According to r²SCAN+U, barium monoferrite [P-62m] has an E_f of -2.16 eV atom⁻¹.

According to r²SCAN+rVV10, nickel titanium sulfide (Ni2TiS3) [P-3m1] has an E_f of -0.92 eV atom⁻¹.

According to r²SCAN+rVV10, germane [P4_2/mcm] has an E_f of 0.33 eV atom⁻¹.

At the r2SCAN meta-GGA level, gadolinium aluminum germanide (GdAl2Ge2) [P-3m1] shows an E_f of -0.48 eV atom⁻¹.

At the r2SCAN meta-GGA level, K4MgTe3O12 [R-3m] shows an E_f of -1.45 eV atom⁻¹.

According to r2SCAN meta-GGA, copper oxychloride [C2/m] has an E_f of -0.91 eV atom⁻¹. Experiment gives Cu4Cl2(OH)6 (atacamite, Pnma) a formation enthalpy of -396.2 kcal/mol.

According to r2SCAN meta-GGA, RbSbO3 [R-3] has an E_f of -1.74 eV atom⁻¹.

At the DFT (PBEsol) level, Zr3V4Ge4 [I4/mmm] shows an E_f of -0.64 eV atom⁻¹.

According to HSEsol, CsCu2Cl3 [Cmcm] has an E_f of -1.18 eV atom⁻¹.

According to r²SCAN+U+rVV10, chromia [R-3c] has an E_f of -2.39 eV atom⁻¹. Experimentally, it has a formation enthalpy of -1140 kJ/mol.

At the r2SCAN meta-GGA level, PbCu(OH)4 [P1] shows an E_f of -0.98 eV atom⁻¹.

According to r2SCAN meta-GGA, RbPbVO4 [P-1] (no spin) has an E_f of -2.18 eV atom⁻¹.